{"compound": "gaseous HSO2", "system": "name: hydridodioxosulfur", "method": "CCSD(T)//ωB97X-D3(BJ)", "remark": "not checked against measurements", "vertical ionisation energy (VIE) [eV]": 10.43, "adiabatic ionization energy (rearranged cation) [eV]": 7.86, "vertical EA [eV]": 2.01, "vertical photodetachment energy of the anion [eV]": 2.88}
{"compound": "cyclic adsorbate cyclo[CCHCH(O)CHCH] on a Ru(101̄1) slab", "method": "rev-vdW-DF2", "Bader charge on the adsorbate (net) [e]": -1.02, "Δφ on adsorption at 0.93 nm² per adsorbate [eV]": -0.47, "highest harmonic vibrational frequency of the adsorbate [cm-1]": 3070}
{"compound": "O interstitial in 4:1:1 (In:Ga:Zn) amorphous In-Ga-Zn oxide", "system": "at a site where it rests at charge 0 as a peroxide ion, with O bonded to In at 2.12 Å, In at 2.29 Å, and O bonded to Ga at 2.07 Å, In at 2.17 Å, In at 2.49 Å, Fermi level at the conduction band minimum, against ½O2", "method": "HISS", "remark": "a learned potential made the glass; not checked against measurements, and a related check on crystals missed; one site in one model; includes a lasting rearrangement of the glass", "charged-state formation energy (q = -2) [eV]": -2.14}
{"compound": "Ni(cyclo[C(CHCH₃)CHCHCHCH]) adspecies on the (111) surface of nickel", "method": "rev-vdW-DF2", "nearest-neighbor distance from adsorbate Ni to surface Ni [angstrom]": 2.23, "shortest C-Ni distance (adsorbate C, surface Ni) [angstrom]": 1.99, "Ni–C bond length in the adsorbate [angstrom]": 1.92, "maximum C-C bond length within the adsorbate [angstrom]": 1.52}